First-principles data

- MnCuSb (space group I-4m2), Pb at the Sb position (Pb_{Sb}), 1 in 8: PBEsol lattice constant a 4.258 Å, unit cell dimension c 5.917 Å, average of the 4 shortest interatomic distances from the doping site 2.636 Å, per-atom volume change ΔV/V0 0.532 %
- AlMgB4 (space group Immm): r2SCAN lattice constant a 3.039 Å, cell parameter along the b axis 5.248 Å, unit cell dimension c 6.660 Å, mass density 2.955 g/cm3, average nearest-neighbor distance ⟨dNN⟩ 1.970 Å, minimum distance between any two atoms 1.748 Å
- ordered MoS1.25Se0.75 (space group P3m1), Bi at the S position (Bi_{S}) (site 5 of 5), 1 in 15: PBE+D3(BJ) lattice constant a 3.203 Å, unit cell dimension c 25.02 Å, average of the 3 shortest interatomic distances from the doping site 2.887 Å, per-atom volume change ΔV/V0 1.923 %
- CoAgCaAs2 (space group I-4m2), Pd at the Co position (Pd_{Co}), 1 in 6: PBE lattice constant a 4.219 Å, unit cell dimension c 10.86 Å, average of the 4 shortest interatomic distances from the doping site 2.732 Å, per-atom volume change ΔV/V0 0.999 %
- ordered Hf0.4Ti0.6N (space group Immm), Se at the N position (Se_{N}) (next to 6 Ti), 20% Se: r2SCAN lattice constant a 3.249 Å, cell parameter along the b axis 4.350 Å, unit cell dimension c 17.36 Å, average of the 6 shortest interatomic distances from the doping site 2.691 Å, per-atom volume change ΔV/V0 17.87 %
- Ti2Ta3C5 (space group C2/m): PBEsol lattice constant a 10.29 Å, cell parameter along the b axis 3.108 Å, unit cell dimension c 7.606 Å
- GaAl4As3Sb2 (space group Cm), Sn substituting for Sb (site 1 of 2), 1 in 6: r2SCAN lattice constant a 7.153 Å, cell parameter along the b axis 4.146 Å, unit cell dimension c 17.30 Å, average of the 4 shortest interatomic distances from the doping site 2.608 Å, per-atom volume change ΔV/V0 -0.068 %
- alpha-Al11La3, Hf at the La position (Hf_{La}) (site 1 of 2), 11.1% Hf: r2SCAN lattice constant a 4.456 Å, cell parameter along the b axis 9.939 Å, unit cell dimension c 12.96 Å, average of the 16 shortest interatomic distances from the doping site 3.348 Å, per-atom volume change ΔV/V0 -2.092 %